GaLiAsCl (I212121)
functional: DFT-PBE
lowest zone-center optical phonon frequency (negative if imaginary): 48.80 cm-1

MoW3S8 (P-6m2), biaxial ε_∥ = -1.5%, (0001) plane
functional: PBE+D3(BJ)
lowest zone-center optical phonon frequency (negative if imaginary): 21.21 cm-1
orientationally averaged electronic relative permittivity ε_r,∞: 11.82

BiHg3 (Fm-3m)
functional: PET-OMat-S (machine-learned potential)
lowest zone-center optical phonon frequency (negative if imaginary): 25.30 cm-1

Mg3ZnSn2O8 (R-3m)
functional: MACE-MPA-0 (machine-learned potential)
lowest zone-center optical phonon frequency (negative if imaginary): 137.3 cm-1